DFT results

compound & symmetry & functional & net spin moment [μ_B/atom] \\
\hline
Li5Hg2Bi & #123 & r²SCAN+rVV10 & 0.00 \\
Li3BiTe3 & #148 & r²SCAN+rVV10 & 0.00 \\
Cs2LiTl2Cl5 & I-4m2 & r²SCAN+rVV10 & 0.00 \\
CsSiPTe & #5 & r²SCAN+rVV10 & 0.00 \\
ScSBr & Pmmn & DFT-r2SCAN & 0.00 \\
CaAgP & #194 & r²SCAN+rVV10 & 0.00 \\
zinc-blende boron monoarsenide & - & DFT-HSE06 & 0.00 \\
KNa2Cu3P2 & #166 & DFT-r2SCAN & 0.00 \\